First-principles data

When As on Si's site next to Mg on Si's site in α-quartz SiO2 in P3221 (charge 0, spin 1/2, about C1 symmetry, nucleus: O with 1 Si at 1.61 Å and 1 Mg at 1.87 Å, 2.57 Å from the atom with the most spin) is calculated with HSE06 (remark: HSE06, which gave the structure, may spread the hole too far), the p-orbital spin population in the atom's PAW sphere is 0.320 electrons.